We ran GGA-PBEsol on TiTaB4 in P6/mmm, #191 (superlattice period 1 + 1) and found that its density is 8.654 g/cm³, its mean distance to the nearest neighbour is 1.974 Å, its lattice constant a is 3.057 Å, its lattice constant c is 6.449 Å, its mean distance from Ti to its 12 nearest neighbours is 2.358 Å and its mean distance from Ta to its 12 nearest neighbours is 2.423 Å.

As measured, CaBr2 (Pnnm) has a density of 3.35 g/cm³ (298 K). When CaBr2 in Fm-3m, #225 is calculated with r²SCAN, the density is 3.657 g/cm³, the mean distance to the nearest neighbour is 3.089 Å, the lattice constant a is 7.134 Å and the mean distance from Br to its 4 nearest neighbours is 3.089 Å.

We ran PBE+D3(BJ) on ordered MoS1.5Se0.5 in P3m1, #156 and found that its hole mass (harmonic mean over directions) is 0.785 m_e.

We ran r²SCAN on Bi4Sn4AuPd in P222_1, #17 (superlattice period 2 + 2) and found that its density is 9.915 g/cm³, its mean distance to the nearest neighbour is 2.865 Å, its lattice constant a is 6.693 Å, its lattice constant b is 12.23 Å, its lattice constant c is 6.606 Å and its mean distance from Sn to its 4 nearest neighbours is 2.947 Å.

When RuZrSn2O6 in R3m, #160 is calculated with MACE-MPA-0 (machine-learned potential), the formation energy is -1.79 eV/atom.

We ran MACE-MPA-0 (machine-learned potential) on K4Cl2IBr in P2/m, #10 (superlattice period 1 + 1) and found that its formation energy is -1.89 eV/atom.

When Al2GaInN4 in I-4, #82 (superlattice period 1 + 1) is calculated with GGA-PBE, the volume is 12.1 Å³/atom.

We ran PBE+D3(BJ) on a 2D form of TiSeTe (two monolayers stacked with a 180° twist, selenium above tellurium) and found that its lattice constant a is 3.575 Å, its mean distance to the nearest neighbour is 2.608 Å, its height between the outermost atoms is 10.22 Å and its spacing of the two layers' centres is 6.904 Å.

When RuCr2NbCN in Pm, #6 (superlattice period 2 + 2) is calculated with GGA-PBE, the volume is 11.2 Å³/atom.

We ran HSE03 on a 2D form of SbNbC2 and found that its computed band gap is 1.02 eV.

When BiPd4As2PBr4 in P1, #1 (superlattice period 1 + 1) is calculated with GGA-PBE, the volume is 24.1 Å³/atom.

When a 2D form of FeBr2 (two monolayers stacked with a 180° twist, bromine above deeper-lying bromine) is calculated with rev-vdW-DF2, the lattice constant a is 3.670 Å, the mean distance to the nearest neighbour is 2.602 Å, the height between the outermost atoms is 9.284 Å and the spacing of the two layers' centres is 6.262 Å.

We ran MACE-MPA-0 (machine-learned potential) on NbZrCaBaO6 in Amm2, #38 (superlattice period 2 + 2) and found that its formation energy is -3.09 eV/atom.

When MgSnO3 in Cm is calculated with GGA-PBEsol, the density is 5.703 g/cm³, the mean distance to the nearest neighbour is 2.023 Å, the lattice constant a is 13.47 Å, the lattice constant b is 3.190 Å, the lattice constant c is 5.177 Å and the β of the conventional cell is 90.30 °.

We ran rSCAN on a 2D form of PtO2 (two monolayers stacked with a 180° twist, oxygen above oxygen) and found that its computed smallest direct gap is 2.302 eV.

When a 2D form of HfSeTe (parallel-stacked bilayer, Te on top of Te) is calculated with r²SCAN, the density of states within about 0.2 eV of the Fermi level is 0.137 states/eV per atom.